{"formula": "HfPd₉Sb₂", "sg": "P4/mmm", "xc": "DFT-r2SCAN", "absorption cross section per unit volume of a small sphere in water from 400 to 700 nm [μm²/μm³]": 13, "absorption cross section per unit volume of a small sphere in water from 700 to 1350 nm [μm²/μm³]": 4.4}
{"formula": "CuSbTi", "sg": "I4/mmm", "xc": "DFT-r2SCAN", "absorption cross section per unit volume of a small sphere in water from 400 to 700 nm [μm²/μm³]": 14, "absorption cross section per unit volume of a small sphere in water from 700 to 1350 nm [μm²/μm³]": 6.1}
{"formula": "AgLaSn", "sg": "P6₃mc", "xc": "DFT-r2SCAN", "absorption cross section per unit volume of a small sphere in water from 400 to 700 nm [μm²/μm³]": 16, "absorption cross section per unit volume of a small sphere in water from 700 to 1350 nm [μm²/μm³]": 2.7}
{"formula": "AgPd₂Te₄", "sg": "P2/m", "xc": "r²SCAN+rVV10", "absorption cross section per unit volume of a small sphere in water from 400 to 700 nm [μm²/μm³]": 23, "absorption cross section per unit volume of a small sphere in water from 700 to 1350 nm [μm²/μm³]": 4.1}
{"formula": "Co₂Ti₂Zr", "sg": "Cmc2₁", "xc": "DFT-r2SCAN", "absorption cross section per unit volume of a small sphere in water from 400 to 700 nm [μm²/μm³]": 9.9, "absorption cross section per unit volume of a small sphere in water from 700 to 1350 nm [μm²/μm³]": 4.2}
{"formula": "Ba2Pd5Pt5", "sg": "Pmmm", "xc": "DFT-r2SCAN", "absorption cross section per unit volume of a small sphere in water from 400 to 700 nm [μm²/μm³]": 16, "absorption cross section per unit volume of a small sphere in water from 700 to 1350 nm [μm²/μm³]": 4.9}
{"formula": "PdY₂Zn₇", "sg": "P4̄m2", "xc": "DFT-r2SCAN", "absorption cross section per unit volume of a small sphere in water from 400 to 700 nm [μm²/μm³]": 30, "absorption cross section per unit volume of a small sphere in water from 700 to 1350 nm [μm²/μm³]": 2.9}
{"formula": "Co₂Ga₂Mn₂NiPt", "sg": "P4̄m2", "xc": "DFT-r2SCAN", "absorption cross section per unit volume of a small sphere in water from 400 to 700 nm [μm²/μm³]": 13, "absorption cross section per unit volume of a small sphere in water from 700 to 1350 nm [μm²/μm³]": 9.1}
{"formula": "AgAlCa₂", "sg": "P4/mmm", "xc": "DFT-r2SCAN", "absorption cross section per unit volume of a small sphere in water from 400 to 700 nm [μm²/μm³]": 30, "absorption cross section per unit volume of a small sphere in water from 700 to 1350 nm [μm²/μm³]": 8.9}
{"formula": "BaLiNaSn", "sg": "F4̄3m", "xc": "DFT-r2SCAN", "absorption cross section per unit volume of a small sphere in water from 400 to 700 nm [μm²/μm³]": 14, "absorption cross section per unit volume of a small sphere in water from 700 to 1350 nm [μm²/μm³]": 6.1}
{"formula": "Sr2IrPdAl4", "sg": "Amm2", "xc": "DFT-r2SCAN", "absorption cross section per unit volume of a small sphere in water from 400 to 700 nm [μm²/μm³]": 29, "absorption cross section per unit volume of a small sphere in water from 700 to 1350 nm [μm²/μm³]": 6.5}
{"formula": "AuCuPdPt", "sg": "P4mm", "xc": "DFT-r2SCAN", "absorption cross section per unit volume of a small sphere in water from 400 to 700 nm [μm²/μm³]": 18, "absorption cross section per unit volume of a small sphere in water from 700 to 1350 nm [μm²/μm³]": 3.8}
{"formula": "GaMg₃Pd₂Y₃", "sg": "P6̄2m", "xc": "DFT-r2SCAN", "absorption cross section per unit volume of a small sphere in water from 400 to 700 nm [μm²/μm³]": 20, "absorption cross section per unit volume of a small sphere in water from 700 to 1350 nm [μm²/μm³]": 5.6}
{"formula": "CaSb₅Y₄", "sg": "Immm", "xc": "r²SCAN+rVV10", "absorption cross section per unit volume of a small sphere in water from 400 to 700 nm [μm²/μm³]": 14, "absorption cross section per unit volume of a small sphere in water from 700 to 1350 nm [μm²/μm³]": 8.4}
{"formula": "Al₃Mn", "sg": "I4/mmm", "xc": "DFT-r2SCAN", "absorption cross section per unit volume of a small sphere in water from 400 to 700 nm [μm²/μm³]": 9.2, "absorption cross section per unit volume of a small sphere in water from 700 to 1350 nm [μm²/μm³]": 3.6}
{"formula": "Pt₂SnY", "sg": "P6₃/mmc", "xc": "DFT-r2SCAN", "absorption cross section per unit volume of a small sphere in water from 400 to 700 nm [μm²/μm³]": 21, "absorption cross section per unit volume of a small sphere in water from 700 to 1350 nm [μm²/μm³]": 6.0}
{"formula": "Ga₄NiPd₃Sr₂", "sg": "P4̄m2", "xc": "DFT-r2SCAN", "absorption cross section per unit volume of a small sphere in water from 400 to 700 nm [μm²/μm³]": 31, "absorption cross section per unit volume of a small sphere in water from 700 to 1350 nm [μm²/μm³]": 4.1}
{"formula": "ScAu2Zn3", "sg": "P6/mmm", "xc": "DFT-r2SCAN", "absorption cross section per unit volume of a small sphere in water from 400 to 700 nm [μm²/μm³]": 18, "absorption cross section per unit volume of a small sphere in water from 700 to 1350 nm [μm²/μm³]": 5.2}
{"formula": "AsCu₂", "sg": "P4/nmm", "xc": "DFT-r2SCAN", "absorption cross section per unit volume of a small sphere in water from 400 to 700 nm [μm²/μm³]": 16, "absorption cross section per unit volume of a small sphere in water from 700 to 1350 nm [μm²/μm³]": 6.3}
{"formula": "CHf₃NP", "sg": "P3̄m1", "xc": "DFT-r2SCAN", "absorption cross section per unit volume of a small sphere in water from 400 to 700 nm [μm²/μm³]": 22, "absorption cross section per unit volume of a small sphere in water from 700 to 1350 nm [μm²/μm³]": 4.4}
{"formula": "NaCl-type neodymium monoselenide", "xc": "r²SCAN+rVV10", "absorption cross section per unit volume of a small sphere in water from 400 to 700 nm [μm²/μm³]": 51, "absorption cross section per unit volume of a small sphere in water from 700 to 1350 nm [μm²/μm³]": 4.1}
{"formula": "Mg₃Pd₂Sn₃", "sg": "Cmcm", "xc": "DFT-r2SCAN", "absorption cross section per unit volume of a small sphere in water from 400 to 700 nm [μm²/μm³]": 16, "absorption cross section per unit volume of a small sphere in water from 700 to 1350 nm [μm²/μm³]": 5.1}
{"formula": "Al₉Ca₃Zn₂", "sg": "Immm", "xc": "DFT-r2SCAN", "absorption cross section per unit volume of a small sphere in water from 400 to 700 nm [μm²/μm³]": 9.9, "absorption cross section per unit volume of a small sphere in water from 700 to 1350 nm [μm²/μm³]": 4.5}
{"formula": "Pd₇Si₄Y₃", "sg": "C2/m", "xc": "DFT-r2SCAN", "absorption cross section per unit volume of a small sphere in water from 400 to 700 nm [μm²/μm³]": 18, "absorption cross section per unit volume of a small sphere in water from 700 to 1350 nm [μm²/μm³]": 6.2}